First-principles data

(110)-oriented thortveitite-type In2Ge2O7 surface, 15.9 Å thick film
functional: PBE
calculated band gap E_g: 1.48 eV
expt.: bulk In2Ge2O7 (C2/m): band gap = 4.43 eV